First-principles data

We ran transition-state theory on optB88-vdW//r²SCAN+rVV10 (no better than guessing on published processes) on the initial uptake of MoO2Br2 with no inhibitor on pristine Co(0001) compared to a-SiO$_2$ with a surface OH density of 4.1 per nm² (precursor partial pressure 10 Pa) (remark: r2SCAN+rVV10 missed its lab check on sticking probabilities; first steps on ideal surfaces, not a film's selectivity; one patch of a glass that a learned potential made; the limits are for a further step that takes 1 s or no time; the slab has a lower form; this approach missed its lab check on selectivity; uptake on Co(0001) may be too high) and found that its lower bound on log10 of the ratio of uptake rates, Co(0001) to SiO$_2$, at 250 °C is 2.3, its lower bound on log10 of the ratio of uptake rates, Co(0001) to SiO$_2$, at 400 °C is 2.9, its lower bound on log10 of the ratio of uptake rates, Co(0001) to SiO$_2$, at 550 °C is 2.6, its upper bound of log_10(r_Co(0001)/r_SiO$_2$), r = uptake rate, at 250 °C is 5.2, its upper bound of log_10(r_Co(0001)/r_SiO$_2$), r = uptake rate, at 400 °C is 5.1 and its upper bound of log_10(r_Co(0001)/r_SiO$_2$), r = uptake rate, at 550 °C is 4.4.